Simulation summary

According to r²SCAN, CaSc2HfO6 (space group R3) has an n-type DOS effective mass of 13 m0, an effective density of states at the conduction band edge at 300 K of 1.2e+21 cm^-3, an energy separation between the two lowest conduction bands of 0.01 eV, a valence-band hole effective mass of 3.4 m0, a valence-band density-of-states effective mass of 7.9 m0 and a valence band effective density of states Nv at 300 K of 5.5e+20 cm^-3.
According to r²SCAN, La3YS4 (space group C2/m) has an absorptive part of the interband relative permittivity at 0.5 eV of 21, an absorptive part of the interband relative permittivity at 0.75 eV of 7.2, an absorptive part of the interband relative permittivity at 1 eV of 3.6, an absorptive part of the interband relative permittivity at 1.25 eV of 2.2, an absorptive part of the interband relative permittivity at 1.5 eV of 1.9 and an absorptive part of the interband relative permittivity at 2 eV of 1.8.
According to r²SCAN, Nowotny phase Nb5Si3N has a first-neighbor distance r(Nb–N) of 2.20 Å and a first-neighbor distance r(Nb–Si) of 2.64 Å.
At the r²SCAN level, Zr4ZnSi (space group P4/mcc) shows a ⟨V_Bader⟩(Zr) of 19.0 Å^3, a ⟨V_Bader⟩(Zn) of 20.7 Å^3 and a ⟨V_Bader⟩(Si) of 21.8 Å^3.
According to r²SCAN, Rb4AgCu3F12 (space group I4/mmm) has a volume of 15 Å³/atom.
According to r²SCAN, Fe2Co5SiB2 (space group P4/mbm) has an electric field gradient Vzz at Fe of 2.98 ×10²¹ V/m², a quadrupole asymmetry parameter for iron of 0.05, an electric field gradient Vzz at Si of 2.11 ×10²¹ V/m², a quadrupole asymmetry parameter for silicon of 0.00, an electric field gradient Vzz at B of -0.32 ×10²¹ V/m² and a quadrupole asymmetry parameter for boron of 0.44.
At the r²SCAN level, Nb9Mn4Ge (space group I4/mcm) shows a volume of 16 Å³/atom.
According to r2SCAN+rVV10, Ca3MgSe4 (space group P4/mmm) has a ⟨V_Bader⟩(Ca) of 13.4 Å^3, a ⟨V_Bader⟩(Mg) of 6.8 Å^3 and a ⟨V_Bader⟩(Se) of 37.3 Å^3.